{"formula": "Si(111) terminated with one H per outermost Si atom", "case": "etch step (*Si)SiBr3 + Br2(g) → *SiBr + SiBr4(g) (Br2 breaking the last Si-Si back bond), 1.15 nm² cell", "xc": "HSE06-D3(BJ)//r²SCAN+rVV10", "remark": "not checked against measurements", "adsorption energy E_ads prior to reaction, with negative values for exothermic adsorption [eV]": -0.43, "reaction energy ΔE = E(separated products) − E(separated reactants) [eV]": -2.10, "reaction energy to the adsorbed products, referenced to the separated reactants, excluding desorption [eV]": -2.56, "desorption energy of the product molecule [eV]": 0.46}
{"formula": "m-ZrO₂(1̄11), clean surface", "case": "etch step *ZrF2 + *O + HF(g) → *ZrF2-F + *O-H (HF splitting its H-F bond; once the site has reacted with 2 HF), 1.33 nm² cell", "xc": "HSE06-D3(BJ)//r²SCAN+rVV10", "remark": "not checked against measurements", "adsorption energy E_ads prior to reaction, with negative values for exothermic adsorption [eV]": -0.89}
{"formula": "clean Si0.5Ge0.5(001)-2×1", "case": "reaction SiH4(g) → SiH3* + H* (dissociative adsorption) at the two atoms of one dimer (bare Si and bare Si), 2.46 nm² cell", "xc": "rev-vdW-DF2//r²SCAN+rVV10", "remark": "not checked against measurements; one random arrangement of the alloy", "E_ads of the unreacted molecule (negative = bound) [eV]": -0.45, "overall reaction energy, from the separated reactants to the product [eV]": -1.92}
{"formula": "4H-polytype SiC(0001̄) covered by H", "case": "reaction AlCH3(g) + H* → AlH(CH3)* (insertion in a surface bond) at a surface C atom, 0.98 nm² cell", "xc": "RPBE//r²SCAN+rVV10", "remark": "not checked against measurements", "E_ads of the unreacted molecule (negative = bound) [eV]": 0.12, "overall reaction energy, from the separated reactants to the product [eV]": -1.05}
{"formula": "(101) surface of α-cristobalite SiO₂ with a single-silanol density of 4.9 nm⁻²", "case": "etch step (*CH2)2(*O)SiF + HCl(g) → (*CH2)2SiClF + *OH (HCl breaking the Si-O back bond; CH2 in place of two of the site's O neighbours), 1.63 nm² cell", "xc": "HSE06-D3(BJ)//r²SCAN+rVV10 with a CCSD(T) cluster correction", "remark": "not checked against measurements", "adsorption energy ΔE_ads of the unreacted species (more negative = more strongly bound) [eV]": -0.49, "energy of the product state with respect to the non-interacting reactants [eV]": 0.54}
{"formula": "β-Si₃N₄(0001) with F and NH coverages of 6.0 and 6.0 nm⁻², respectively", "case": "ligand transfer F* + HCl → Cl* + HF, which hands Cl to a top Si atom (originally bonded to 3 N and 1 F), 1.50 nm² cell", "xc": "HSE06-D3(BJ)//r²SCAN+rVV10", "remark": "not checked against measurements", "adsorption energy E_ads prior to reaction, with negative values for exothermic adsorption [eV]": -0.28, "reaction energy ΔE = E(separated products) − E(separated reactants) [eV]": 0.48, "reaction energy to the adsorbed products, referenced to the separated reactants, excluding desorption [eV]": 0.28, "desorption energy of the product molecule [eV]": 0.20}
{"formula": "c(4×4)α reconstruction of clean GaAs(001)", "case": "reaction CBr4(g) → CBr3* + Br* (dissociative adsorption; CBr3 goes to the As atom and Br to the Ga atom) at the two atoms of one dimer (bare Ga and bare As), the dimer is the middle one of its block, 1.28 nm² cell", "xc": "r²SCAN+rVV10", "remark": "not checked against measurements", "E_ads of the unreacted molecule (negative = bound) [eV]": -0.83, "overall reaction energy, from the separated reactants to the product [eV]": -2.10}
{"formula": "α-AlF₃(011̄2) at the pentacoordinated surface site", "case": "ligand transfer F* + TiCl4 → Cl* + TiFCl3, which hands Cl to a top Al atom (originally bonded to 5 F), 1.92 nm² cell", "xc": "ωB97M-V//r²SCAN+rVV10", "remark": "not checked against measurements", "adsorption energy E_ads prior to reaction, with negative values for exothermic adsorption [eV]": -1.55, "reaction energy to the adsorbed products, referenced to the separated reactants, excluding desorption [eV]": -0.49}
{"formula": "clean w-ZnO(101̄0)", "case": "ligand transfer O* + BF3 → O-BF2* + F*, which hands F to a top Zn atom (originally bonded to 3 O), 1.34 nm² cell", "xc": "RPBE//r²SCAN+rVV10", "remark": "not checked against measurements", "adsorption energy E_ads prior to reaction, with negative values for exothermic adsorption [eV]": -0.91, "reaction energy ΔE_r from the isolated reactants to the product [eV]": -0.72}
{"formula": "otherwise hydrogen-covered germanium (001)-(2×1) surface", "case": "reaction Ge2H6(g) → GeH3* + GeH3* (dissociative adsorption; GeH3 goes to the Sn atom and GeH3 to the Ge atom) at the two atoms of one dimer (bare Ge and bare Sn), 2.56 nm² cell", "xc": "RPBE//r²SCAN+rVV10", "remark": "not checked against measurements", "E_ads of the unreacted molecule (negative = bound) [eV]": 0.26, "reaction energy at the most stable site found, from separated reactants to product [eV]": -0.97}
{"formula": "bare anatase TiO₂(101)", "case": "etch step *TiF2 + HF(g) → *TiF2-F + H (on 1 O) (HF splitting its H-F bond; once the site has reacted with 2 HF), 1.16 nm² cell", "xc": "rev-vdW-DF2//r²SCAN+rVV10", "remark": "not checked against measurements", "adsorption energy E_ads prior to reaction, with negative values for exothermic adsorption [eV]": -0.61, "reaction energy ΔE_r from the isolated reactants to the product [eV]": -0.33}
{"formula": "H-terminated GaP(001)-(2×2)", "case": "reaction Zn(CH3)2(g) + H* → ZnCH3* + CH4(g) (exchange with a surface group; the molecule's C atom bonds to the surface group's H atom, and the rest of the molecule stays on the surface) at a surface P atom, one H on each dimer, 1.18 nm² cell", "xc": "RPBE//r²SCAN+rVV10", "remark": "not checked against measurements", "E_ads of the unreacted molecule (negative = bound) [eV]": 0.37, "net reaction energy including product desorption, from separated reactants to separated products [eV]": -0.97, "reaction energy to the adsorbed product state, referenced to the separated reactants, before desorption [eV]": -0.86, "desorption energy E_des (gaseous product) [eV]": -0.10}